Calculated properties

Ni(EtCp) adsorbed on Ni-terminated δ-Ni2Si(100) (axes b < a < c) | RPBE//rev-vdW-DF2 (remark: the same calculation in rev-vdW-DF2 missed its lab check) | energy of formation from Ni(s), CH4(g) and H2(g) 7.31 eV
Al7InN8 (space group #8), Ru(In), ordered phase of the alloy | DFT-HSE06 | most positive stable charge 2 e | q_min (lowest stable charge state) -2 e
Pca2_1 Hf0.5Zr0.5O2 (011) slab in vacuum (8 cation layers), polar axis [001], Hf planes alternating with Zr planes, NH-for-O substitution at a coverage of 3 per 37 Å² on each surface | r²SCAN+rVV10 (remark: not checked against measurements; it may have no barrier to the lower form; only metastable) | average M–NH distance for NH bridging 3 metal centers on the P− side 2.25 angstrom | average net Bader charge of 3-fold cation-coordinated NH at the negative polar surface -1.21 e | average M–NH2 distance for NH2 bridging 2 metal centers on the P− side 2.36 angstrom | average net Bader charge of 2-fold cation-coordinated NH2 at the negative polar surface -0.66 e | average bond length of 3-fold coordinated O at the negative polar surface 2.15 angstrom | mean atoms-in-molecules (AIM) charge per O atom bonded to 3 cations at the negative (P−) polar face -1.32 e
a single Ru adatom on Mo(110) under 1.5% of biaxial tension | RPBE (remark: the same calculation in r2SCAN+rVV10 missed its lab check on metal adatoms) | ΔE_ads from the free atom (negative = exothermic) -5.798 eV
gas-phase reaction NbCl5(NHMe2) → NbCl5 + HNMe2 | a collision-limit estimate on ωB97M-V//PBE0-D3(BJ) (remark: not checked against measurements) | log10(k∞,max/s⁻¹) at 200 °C 5.7 | log10(k∞,max/s⁻¹) at 300 °C 7.9 | log10(k∞,max/s⁻¹) at 400 °C 9.5
oxygen vacancy in amorphous In–Ga–Zn–O (In:Ga:Zn = 1:4:1), average over samples, Fermi energy at the conduction band bottom, with respect to ½O2 | DFT-HSE06 (remark: a learned potential made the glass; not checked against measurements) | ΔEf(min) + ΔEm(long-range) for charge state +2 4.34 eV
BCl* → B* + Cl* on Rh(111) | harmonic transition-state theory on rev-vdW-DF2 (remark: this method missed its lab check on barriers) | log10(k1/s⁻¹), forward step, T = 200 °C 1.4 | log10(k1/s⁻¹), forward step, T = 300 °C 3.3 | log10(k1/s⁻¹), forward step, T = 400 °C 4.6 | log10 of the reverse rate coefficient in s⁻¹ per surface site at 300 °C, for unit coverages of the reacting species 6.0
CHC adsorbed on Ni/Si-terminated NiSi(111), 1.16 nm² surface supercell | rev-vdW-DF2 (remark: the surface itself rearranges; at best metastable in rev-vdW-DF2) | eΦ at an adsorbate coverage of 8.6 per nm² 3.70 eV | average Bader charge per adsorbate at a coverage of 8.6 nm⁻² -1.67 e